Simulation summary

TaNiSi in F-43m, neutral V_Si center, 24 atoms per supercell / PBEsol / mean radial shift ⟨Δr⟩ of the defect's first neighbours (negative if inward) 0.085 Å / maximum host-atom displacement Δr_max 0.117 Å